DFT results

compound & symmetry & case & functional & remark & result \\
\hline
rhombohedral HgGeF$_{6}$ & No. 148 & - & PET-MAD-S 1.6 (machine-learned potential) & - & G$_{Hill}$ 11.21 GPa; modulus of elasticity (Hill average) 29.71 GPa; C11 43.05 GPa; C12 12.36 GPa; C13 24.57 GPa; C33 53.47 GPa \\
cubic MgZrRu$_{4}$ & No. 216 & lattice parameters set to MgZrFe$_{4}$ values & HSE06 & without LO-TO splitting & maximum zone-center phonon frequency (no LO-TO splitting) 325 cm⁻¹ \\
monoclinic PSe$_{2}$ & No. 5 & - & r²SCAN+D3(BJ) & - & avg. NN distance at the Se site (2 neighbors) 2.314 Å \\
TiPdZnIn & F-43m & - & AM05 & - & V/N 16.1 Å^3/atom \\